Simulation summary

With r²SCAN, we obtain for the Nb (111) surface (Fd-3m, No. 227) (6.6 Å thin film) a specific surface energy of 2.51 J/m2. As measured, Nb (Im-3m) has a mean surface energy of 2.1 J/m² (high temperature, near melting point). With HSE, we obtain for the Ga2Zn2SrBa2 (11-20) surface (R-3m, No. 166) (6.7 Å thin film) (remark: doubtful: it includes the strain energy of another functional's geometry) a specific surface energy of 0.60 J/m2. Calculations on the (100) surface of BaRh2Zn2 (I4/mmm) (11.2 Å film) with r2SCAN+SOC (remark: doubtful: it includes the strain energy of another functional's geometry) yield a specific surface energy of 1.09 J/m2. With r2SCAN+SOC, we obtain for the ZnHgSSe (010) surface (Pm, No. 6) (18.1 Å thin film) (remark: doubtful: it includes the strain energy of another functional's geometry) a specific surface energy of 0.23 J/m2.